First-principles data

Crystal; Case; Theory; Remark; Result
an O vacancy near the interface of amorphous Al2O3 on monolayer MoS2; 1.5 Å into the amorphous Al2O3 from interface 1, at a site bonded to 3 Al; HSE06+D3(BJ); "one site in one model; one charge is only metastable; includes a wider rearrangement of the stack; not converged with the cell's size; a charge may be bound only by the small cell; a lower structure may be missing; this method missed its lab check"; "(+2/+1) charge transition level above the VBM of monolayer MoS2 3.48 eV; adiabatic (+2/+1) trap level below the monolayer MoS2 conduction band -1.36 eV; Fermi level above the amorphous Al2O3 VBM at which charge states +2 and +1 have equal formation energy 4.09 eV; separation between the amorphous Al2O3 conduction-band edge and the +2/+1 trap level, E_C − E_t 1.35 eV"
S vacancy near the interface of amorphous SiO2 on monolayer MoS2; 1.5 Å into monolayer MoS2 from interface 1, site bonded to 3 Mo; TASK; "one site in one model; one charge is only metastable; a nearby site is lower; a lower state of another sort isn't counted; includes a wider rearrangement of the stack; not converged with the cell's size; a broken-symmetry spin state; the same calculation in HSE06 missed its lab check"; (-1/-2) charge transition level above the VBM of monolayer MoS2 2.14 eV
O vacancy near the interface of amorphous HfO2 on monolayer MoS2; within a-HfO2, 4.3 Å beyond interface 2, first shell of 4 Hf; HSE06+D3(BJ); "one site in one model; one charge is only metastable; includes a wider rearrangement of the stack; not converged with the cell's size; a lower structure may be missing; this method missed its lab check"; "(+2/+1) charge transition level above the VBM of monolayer MoS2 3.43 eV; adiabatic (+2/+1) trap level below the monolayer MoS2 conduction band -1.31 eV; Fermi level above the amorphous HfO2 VBM at which charge states +2 and +1 have equal formation energy 4.32 eV; separation between the amorphous HfO2 conduction-band edge and the +2/+1 trap level, E_C − E_t 1.24 eV"